DFT results

GaAl3P4 in P-43m, interstitial Au, an ordered alloy, with the pure elements as reservoirs by rev-vdW-DF2 with HSE06 band edges (remark: a lower state may be missing; not checked against measurements) -> formation energy with Fermi level in mid gap 2.46 eV, most stable charge with Fermi level in mid gap 1 e
amorphous indium gallium zinc oxide with an atomic ratio of In:Ga:Zn = 3:1:1, O atom (bonded to 3 In and 1 Zn; 2.59 Å from the defect) at interstitial H (charge +1; as a hydroxyl; nearest metals In at 2.4 Å, Zn at 2.6 Å, In at 2.6 Å, In at 2.9 Å and Ga at 3.0 Å) by LAK on r²SCAN geometries (remark: such values missed their lab check; a learned potential made the glass) -> quadrupole coupling C_Q of ¹⁷O 2.23 MHz
monoclinic HfO2 in P21/c, niobium–hydrogen defect pair (Nb_Hf–H_i), spin magnetic moments of 0 and 1 μB in charge states +2 and +1, respectively, metastable in charge state +1 by DD-r²SCAN (remark: the pair isn't bound at some charges; such values missed their lab check) -> relaxation energy (charge +2, from the geometry of charge +1) 0.95 eV, Huang Rhys factor (charge +2, from the geometry of charge +1) 15, effective phonon energy (charge +2, along the +2/+1 configuration coordinate) 57 meV, relaxation energy (charge +1, from the geometry of charge +2) 0.97 eV, Huang Rhys factor (charge +1, from the geometry of charge +2) 16, effective phonon energy (charge +1, along the +2/+1 configuration coordinate) 56 meV
a-Ru60Ta15C25, quenched from the melt by DFT (PBEsol) (remark: some light atoms bonded to each other; a learned potential made the glass) -> typical distance from Ta to the nearest Ta 3.05 Å, typical distance from Ta to the nearest C 2.20 Å, typical distance from Ta to the nearest Ru 2.61 Å, typical distance from C to the nearest C 2.99 Å, typical distance from C to the nearest Ru 2.00 Å, typical distance from Ru to the nearest Ru 2.59 Å
3C-SiC in F-43m, Rh on Si's site, net spin 0 μB at charge +1 and 1 μB at charge 0 by DD-r²SCAN + one-dimensional multiphonon theory with HSE06 coupling (remark: the carrier changes its orbital on the way; other routes probably dominate; such values missed their lab check badly, and real capture can be far faster) -> direct multiphonon capture cross-section at 300 K (hole capture at charge 0) 2.2e-24 cm²
α-Al2O3 in R-3c, C on O's site next to Ca on Al's site, charge -1, spin 1, about C1 symmetry, nucleus: Al with 5 O at 1.85 to 1.98 Å and 1 C at 2.08 Å, 2.08 Å from the atom with the most spin by HSE06 hybrid DFT -> quadrupole coupling eQVzz/h of ²⁷Al -3.46 MHz, field-gradient asymmetry η 0.57, net spin on the atom (in its Voronoi cell) 0.063 electrons, net s spin on the atom (in its PAW sphere) 0.009 electrons, net p spin on the atom (in its PAW sphere) 0.020 electrons, net d spin on the atom (in its PAW sphere) 0.014 electrons
amorphous indium gallium zinc oxide with an atomic ratio of In:Ga:Zn = 2:1:3, O atom (bonded to 4 Zn; 3.19 Å from the defect) at an O vacancy holding one H (charge -1; as H on metal; the missing O was bonded to 1 In and 3 Zn; nearest metals Zn at 2.0 Å, Zn at 2.2 Å, In at 2.2 Å, Zn at 2.4 Å and Zn at 3.2 Å) by r2SCAN meta-GGA (remark: not checked against measurements; a learned potential made the glass; it may ionize in a larger cell; metals trap two of the electrons, and in HSE06 such forms are almost never as stable as charge +1; without the cell's charged background, about 0.2 eV higher per unit of positive charge; with the core hole its sign may differ) -> initial-state O 1s binding-energy shift (relative to its element's mean in the defect-free film) 0.08 eV, initial-state O 1s binding-energy shift (relative to the same atom without the defect) 0.23 eV
amorphous In-Zn-O with In:Zn = 1:2, 11 non-hydroxyl O atoms (those within 4 Å of the defect) at interstitial H (charge +1; as a hydroxyl; nearest metals Zn at 2.4 Å, Zn at 2.5 Å, Zn at 2.6 Å, In at 2.7 Å and Zn at 3.0 Å) by r2SCAN meta-GGA (remark: not checked against measurements; a learned potential made the glass; without the cell's charged background, about 0.2 eV higher per unit of positive charge) -> mean initial-state O 1s binding-energy shift (relative to the same atoms without the defect) 0.02 eV